interstitial H near the interface of SiO2 on Si0.75Ge0.25(110) strained to Si, 0.1 Å into the Si0.75Ge0.25 from interface 2, bonded to 1 O at charge +1, bonded to 1 Si at charge -1 | r2SCAN (remark: one site in one model; shallow levels aren't counted; its depth differs with its charge) | charge state with minimum formation energy at the Si0.75Ge0.25 VBM: 1 e | equilibrium charge state with E_F at the conduction band edge of Si0.75Ge0.25: -1 e